First-principles data

Au3 Ba1 Si1 (space group I4mm), (100) face, d_slab = 7.0 Å; HSEsol+SOC; computed bandgap 0.00 eV
Au3 Ga1 Sn1 (space group P2_1/m), (001) face, d_slab = 8.6 Å; DFT-HSE06; density of states N(E) averaged over approximately EF ± 0.2 eV 0.348 states/eV per atom
Ba1 O4 Y2 (space group Fd-3m), substitutional cesium impurity at the barium site (Cs(Ba)), 1 out of 8; DFT-r2SCAN; energy of substitution 5.38 eV
Pt1 Si2 Ti2 (space group P4/mbm); PET-MAD-S 1.6 (machine-learned potential); E_f -0.94 eV atom⁻¹
Au5 In1 Y4 (space group P4/mmm); PET-MAD-S 1.6 (machine-learned potential); E_f -0.82 eV atom⁻¹
As1 Ga7 P2 Sb4 (space group R3m); DFT-r2SCAN; lattice parameter a 4.158 Å; unit-cell parameter c 71.38 Å
In1 N1 Ti2 (space group R3m), (11-20) face, d_slab = 7.6 Å; HISS (remark: doubtful: it includes the strain energy of another functional's geometry); surface energy per unit area 1.86 J m-2
ZrO2, (110) film, about 7 Å thick; DFT (LDA); conduction band minimum below the vacuum level 2.61 eV
Ba1 Co1 O2 (space group P3_121), (10-10) face, d_slab = 16.4 Å; DFT-HSE06; maximum site-projected spin moment 2.563 μB
Fe1 Ni5 Pd1 Pt1 (space group P4/mmm); DFT-PBEsol; lattice parameter a 3.671 Å; unit-cell parameter c 6.955 Å
K2 Pb1 S1 Se1 (space group P-1); DFT-HSE06; computed max. energy gap near EF 1.745 eV; computed gap between the highest occupied and lowest unoccupied levels 1.745 eV
Y3Rh2Au3, (10-10) film, about 12 Å thick (on the ordered crystal's own axes), with Ru for the outermost Rh; DFT-HSE06; computed bandgap 0.00 eV
ordered W0.6Mo0.4S2 (space group Cm); r2SCAN+D3(BJ); E_f -1.03 eV atom⁻¹
Al3 Mg1 Ru2 (space group P4/mmm); r2SCAN+D3(BJ)-ATM+SOC; volume 14.6 A^3/atom
B1 Hf5 N4 (space group I4/m); DFT-HSE06; density of states N(E) averaged over approximately EF ± 0.4 eV 0.204 states/eV per atom
Ti2TaFe (space group P4/mmm); PET-OMat-S (machine-learned potential); elastic constant C44 65.18 GPa; Poisson's ratio (Voigt–Reuss–Hill average) 0.333; longitudinal sound velocity vl (polycrystalline) 5.115 km s⁻¹; S-wave velocity of the polycrystalline material 2.559 km s⁻¹; Debye temperature (elastic) 344.3 K
Pt7 Ti1 (space group I4/mmm), (100) face, d_slab = 9.7 Å; SG4; work function Φ 5.20 eV
BaPt2Ga2 (space group I4/mmm), Sr substituting for Ba, 1 in 5; SG4; density of states N(E) averaged over approximately EF ± 0.4 eV 0.529 states/eV per atom
SrS2 (space group C2/c); DFT-HSE06; volume 25.7 A^3/atom
Al1 Pt1 Rh2 (space group I-4m2), substitutional indium impurity at the aluminum site (In(Al)), 1 out of 8; HSE03; density of states N(E) averaged over approximately EF ± 0.4 eV 0.808 states/eV per atom
La3BiO (space group R-3m), W substituting for Bi, 1 in 7; DFT-PBEsol; energy of substitution 3.86 eV
MgHfNiZn (space group F-43m), (110) surface, 4.4 Å film; HISS+SOC (remark: doubtful); density of states N(E) averaged over approximately EF ± 0.2 eV 0.531 states/eV per atom
Ag1 Cd1 In1 Se3 (space group Cm); DFT-PBEsol; frequency of the lowest Γ-point optical mode (negative values denote imaginary frequencies) 28.20 cm-1
Br6 Ca1 Pb1 Tl2 (space group R3); DFT-r2SCAN; volume 37.0 A^3/atom